First-principles data

1. Pd2S6Sn (space group P-3m1, trigonal): r2SCAN+rVV10 shear modulus μ 23 GPa, elastic modulus (E) 58 GPa
2. MgInSbSe (space group Pmn21): r2SCAN+rVV10 shear modulus μ 19 GPa, elastic modulus (E) 49 GPa
3. CaCo2O4 (space group Pmmn): r2SCAN+U shear modulus μ 79 GPa, elastic modulus (E) 204 GPa
4. Be4C3Si (space group P-4m2, tetragonal): DFT (r2SCAN) shear modulus μ 229 GPa, elastic modulus (E) 506 GPa
5. H6Th2Y (space group P-3m1, trigonal): DFT-PBEsol shear modulus μ 27 GPa, elastic modulus (E) 73 GPa
6. Ag2Be7Te8 (space group P-4m2): r2SCAN+rVV10 shear modulus μ 37 GPa, elastic modulus (E) 92 GPa
7. Li2CuVS4 (space group P222): DFT (r2SCAN) shear modulus μ 9 GPa, elastic modulus (E) 23 GPa
8. Li2BC9 (space group Amm2): DFT (r2SCAN) shear modulus μ 118 GPa, elastic modulus (E) 283 GPa
9. ordered Hg0.5Cd0.5S2 (space group P2_1/c, monoclinic): r2SCAN+rVV10 shear modulus μ 18 GPa, elastic modulus (E) 50 GPa
10. Ga2AlN3 (space group P3m1): DFT (r2SCAN) shear modulus μ 118 GPa, elastic modulus (E) 297 GPa
11. Cu6In3Lu2O12Sc (space group R-3, rhombohedral): r2SCAN+U shear modulus μ 40 GPa, elastic modulus (E) 109 GPa
12. CaGe2S2 (space group P-3m1, trigonal): r2SCAN+rVV10 shear modulus μ 31 GPa, elastic modulus (E) 79 GPa
13. Ag2BaLaO4 (space group P4/mmm, tetragonal): DFT (r2SCAN) shear modulus μ 39 GPa, elastic modulus (E) 104 GPa
14. CaCdO2 (space group Fd-3m, cubic): DFT (r2SCAN) shear modulus μ 59 GPa, elastic modulus (E) 154 GPa
15. LiMg23Sr6 (space group Fm-3m, cubic): DFT (r2SCAN) shear modulus μ 19 GPa, elastic modulus (E) 47 GPa
16. KMo2Se6V (space group P-62m, hexagonal): DFT (r2SCAN) shear modulus μ 21 GPa, elastic modulus (E) 52 GPa